formula & symmetry & case & functional & Δz above the unrelaxed step-edge atoms [angstrom] & lateral position relative to the bulk-terminated step edge (lower-terrace side positive) [angstrom] & d_min(F-Cu) [angstrom] \\
\hline
Cu & Fm-3m & adsorbed atomic F on the (111) surface, unreconstructed, with the B step (close-packed, with a triangular microfacet), on the vicinal (332) surface with terraces 11.7 Å wide, one F per 7.6 Å of step, with F at the step, bonded to 2 Cu of the step's edge & GGA-PBEsol & 1.27 & 0.54 & 1.94 \\